Ni10PtFe in C2/m, [010] axis strained uniaxially by -2.4%; SevenNet-0 (machine-learned potential); volume: 11.2 Å³ per atom
BaYSe2F in P4/mmm, -3% biaxial strain in the (001) plane; PBEsol; static dielectric constant: 27.7
LiCsSe in P4_2/mmc; PET-OMat-S (machine-learned potential); volume: 39.5 Å³ per atom
Mo2VSiC4 in P3m1; r2SCAN; density: 5.588 g/cm³; mean distance to the nearest neighbour: 1.958 Å; lattice constant a: 3.311 Å; lattice constant c: 9.984 Å; mean distance from the V site to its 4 nearest neighbours: 1.974 Å
Ni6ZrP4 in P-6m2; TPSS; density of states within about 0.4 eV of the Fermi level: 0.588 states/eV per atom
Zn2Cd2S3Se in Pmm2; PBEsol (remark: doubtful); mean electronic relative permittivity: 6.652; mean lattice thermal conductivity at 300 K: 9.094 W/(m K); mean lattice thermal conductivity at 300 K with a single isotope of each element: 9.433 W/(m K); long-wavelength refractive index (mean over directions): 2.579
Al2InScN4 in P-4m2; HSEsol; theoretical band gap: 3.03 eV
Pt2TaS3Se3 in Cm; rev-vdW-DF2; density of states within about 0.4 eV of the Fermi level: 0.428 states/eV per atom